{"compound": "OsReTa2", "space_group": "Fm-3m", "method": "GGA-PBE", "elastic shear modulus [GPa]": 124.8, "tensile modulus [GPa]": 327}
{"compound": "Os4Pt4In2P", "space_group": "P4/mmm", "method": "r²SCAN", "elastic shear modulus [GPa]": 95, "tensile modulus [GPa]": 253}
{"compound": "MoKO3", "space_group": "Pm-3m", "method": "r2SCAN+U", "elastic shear modulus [GPa]": 122, "tensile modulus [GPa]": 303}
{"compound": "ScThSi", "space_group": "P4/nmm", "method": "r²SCAN", "elastic shear modulus [GPa]": 41.5, "tensile modulus [GPa]": 107}
{"compound": "Fe4AcBa3O12", "space_group": "Im-3m", "method": "r2SCAN+U", "elastic shear modulus [GPa]": 94.3, "tensile modulus [GPa]": 237}
{"compound": "Re3SbS3", "space_group": "R-3", "method": "r²SCAN", "elastic shear modulus [GPa]": 47, "tensile modulus [GPa]": 113}
{"compound": "NiWSi", "space_group": "P-62m", "method": "r²SCAN", "elastic shear modulus [GPa]": 100, "tensile modulus [GPa]": 267}
{"compound": "BiNa2Sb", "space_group": "P21/c", "method": "r2SCAN+rVV10", "elastic shear modulus [GPa]": 9, "tensile modulus [GPa]": 25}